Computed values

1. Ni-Au-Cu-Sn compound Ni2AuCuSn4 in P2/m: SevenNet-l3i5 (machine-learned potential) lowest optical phonon frequency at Γ (imaginary shown as negative) 38.50 cm⁻¹
2. Hf3ZrO8 in P-42m, +2% uniaxial strain along [001], other dimensions held: rSCAN calculated min. direct gap 5.104 eV